When a (010) slab of pucherite (BiO4V) (slab thickness = 5.9 Å) is calculated with DFT (LDA), the E_vac − E_VBM is 7.78 eV.
We ran DFT-PBEsol on a (101)-oriented La4NiPd surface in No. 124 (slab thickness = 9.5 Å) and found that its surface formation energy is 0.90 J m-2.